{"formula": "NbPtGa", "sg": "F-43m", "xc": "r2SCAN", "mean atomic volume [Å³/atom]": 18.2}
{"formula": "Ca2Sn3O8", "sg": "C2/m", "case": "-2% uniaxial strain along [010]", "xc": "PBEsol", "mean atomic volume [Å³/atom]": 13.7}
{"formula": "Sn2O3", "sg": "C2/m", "case": "+1% (001) biaxial strain", "xc": "MACE-MPA-0+D3(BJ) (machine-learned potential)", "mean atomic volume [Å³/atom]": 15.2}
{"formula": "CsCuS", "sg": "Cmcm", "case": "uniaxially strained by +2.4% along [010]", "xc": "r2SCAN", "mean atomic volume [Å³/atom]": 34.0}
{"formula": "IrBiS", "sg": "P213", "xc": "LDA", "mean atomic volume [Å³/atom]": 19.0}
{"formula": "Be2Zn2TeSe3", "sg": "Pm", "case": "-1% (100) biaxial strain", "xc": "r2SCAN", "mean atomic volume [Å³/atom]": 20.9}
{"formula": "Zr2Cr3Ir", "sg": "R-3m", "xc": "HSE06", "mean atomic volume [Å³/atom]": 15.1}
{"formula": "GeSi2", "sg": "P-3m1", "case": "at 2 GPa", "xc": "GFN1-xTB (tight binding)", "mean atomic volume [Å³/atom]": 22.3}